DFT results

Formula & Symmetry & Functional & Energy difference between the n-type and p-type doping limits [eV] \\
\hline
Ca₂AsI & R3̄m, No. 166 & derived from HSE06, and from the study of doping limits (r2SCAN+rVV10, against HSE06's band edges) & 2.35 \\